{"formula": "half-Heusler ScNiSb(110) slab", "sg": "No. 216", "case": "no spin", "xc": "DFT (r2SCAN)", "ionization potential [eV]": 3.90}
{"formula": "NaCl-type gallium nitride(100) slab", "xc": "DFT (r2SCAN)", "ionization potential [eV]": 4.77, "measured": "GaN (P63mc): ionisation energy = 7.5 eV (p-type; sum of electron affinity and band gap)"}